DFT results

When Hf3ZnC2 (space group P-3m1) is calculated with phonons alone in PBEsol, at 300 K, the mean free path of electrons at 300 K is 10.6 nm.

When ReGa (space group P63/mmc) is calculated with phonons alone in PBEsol, at 300 K, the mean free path of electrons at 300 K is 5.4 nm.

When fluorite-type NbH2 (space group Fm-3m, cubic) is calculated with phonons alone in PBEsol, at 300 K, the mean free path of electrons at 300 K is 7.5 nm.

We ran phonons alone in PBEsol, at 300 K on Cu2LiP2 (space group I4/mmm, tetragonal) and found that its mean free path of electrons at 300 K is 17.7 nm.

When Ba3Ir4Si4 (space group I-43m) is calculated with phonons alone in PBEsol, at 300 K, the mean free path of electrons at 300 K is 3.0 nm.

When Li3Ga2 (space group R-3m) is calculated with phonons alone in r2SCAN, at 300 K, the mean free path of electrons at 300 K is 12.8 nm.

When NiLuPH (space group P4/nmm, tetragonal) is calculated with phonons alone in PBEsol, at 300 K, the mean free path of electrons at 300 K is 5.7 nm.

When L12 NbZn3 (space group Pm-3m) is calculated with phonons alone in PBEsol, at 300 K, the mean free path of electrons at 300 K is 14.4 nm.